Q: What does r²SCAN+rVV10 give for tetragonal Ba₂Nb₅O₉(001)/cubic BaSnO₃(100), lattice match 2 (remark: this method failed a lab check: work of separation)?
A: The ideal work of separation (W_sep) is 1.49 J m-2.

Task: estimate the r²SCAN+rVV10 result for bcc K(110)/cubic TiN(100).
Answer: ideal work of separation (W_sep) 0.425 J m-2, smallest cross-interface atomic separation 2.96 Å and Φ(K) − Φ(TiN) -0.426 eV

Q: What does r²SCAN+rVV10 give for fcc Pt(111)/orthorhombic PbBr₂(001) (remark: this method failed a lab check: work of separation)?
A: The ideal work of separation (W_sep) is 0.852 J m-2.

Q: What does r²SCAN+rVV10 give for Fm-3m TaN(100) on Pnma Mg2SiO4(100) (remark: this method failed a lab check: work of separation)?
A: The ideal work of separation (W_sep) is 1.36 J m-2.

Task: estimate the r²SCAN+rVV10 result for rhombohedral Bi₄Se₃(0001)/tetragonal SnO₂(101) (remark: this method failed a lab check: work of separation).
Answer: ideal work of separation (W_sep) 0.655 J m-2

Task: estimate the r²SCAN+rVV10 result for tetragonal Zr₃Te(110)/α-B₆O(011̄2) (remark: this method failed a lab check: work of separation).
Answer: ideal work of separation (W_sep) 4.18 J m-2

Q: What does r²SCAN+rVV10 give for cubic ScF₃(100)/cubic PbS(100)?
A: The ideal work of separation (W_sep) is 0.347 J m-2, the smallest cross-interface atomic separation is 2.52 Å and the interface dipole potential step ΔV is 1.93 eV.

Q: What does r²SCAN+rVV10 give for spinel ZnRh₂O₄(110)/tetragonal InGaAs₂(100) [zincblende (110)]?
A: The ideal work of separation (W_sep) is 2.41 J m-2, the smallest cross-interface atomic separation is 1.83 Å and the interface dipole potential step ΔV is 0.478 eV.

Q: What does r²SCAN+rVV10 give for hexagonal Sr(101̄0)/cubic MgAu(110)?
A: The ideal work of separation (W_sep) is 1.45 J m-2, the smallest cross-interface atomic separation is 2.95 Å and the Φ(Sr) − Φ(MgAu) is -1.50 eV.

Q: What does r²SCAN+rVV10 give for B2 TiRe(100)/rock-salt MgO(100), lattice match 2 (remark: this method failed a lab check: work of separation)?
A: The ideal work of separation (W_sep) is 2.52 J m-2.

Q: What does r²SCAN+rVV10 give for Pnma Cr3C2(001) on Fd-3m ZnAl2O4(110) (remark: this method failed a lab check: work of separation)?
A: The ideal work of separation (W_sep) is 1.91 J m-2.

Task: estimate the r²SCAN+rVV10 result for Imma BaAg2(112) on Fm-3m PtIn2(110), fit 2.
Answer: ideal work of separation (W_sep) 1.53 J m-2, smallest cross-interface atomic separation 2.72 Å and Φ(BaAg₂) − Φ(PtIn₂) -1.66 eV

Q: What does r²SCAN+rVV10 give for antifluorite Ir₂P(110)/hexagonal AlN(112̄0) (remark: this method failed a lab check: work of separation)?
A: The ideal work of separation (W_sep) is 2.40 J m-2.

Task: estimate the r²SCAN+rVV10 result for the Ta-terminated ε-TaN-structured TaN(0001)–W(110) interface.
Answer: separation work 6.27 J m-2, adhesion work (no more than twice the surface energy of the metal) 6.27 J m-2, equilibrium contact angle 53.0 degrees and metal–substrate distance 2.26 Å

Task: estimate the r²SCAN+rVV10 result for cubic ZnGa₂O₄(111)/cuprite Cu₂O(111), lattice match 2.
Answer: ideal work of separation (W_sep) 1.78 J m-2, smallest cross-interface atomic separation 1.87 Å and interface dipole potential step ΔV -0.601 eV

Q: What does r²SCAN+rVV10 give for hexagonal Ti(101̄0)/tetragonal HgCdTe₂(001) [zincblende (100)] (remark: this method failed a lab check: work of separation)?
A: The ideal work of separation (W_sep) is 2.37 J m-2.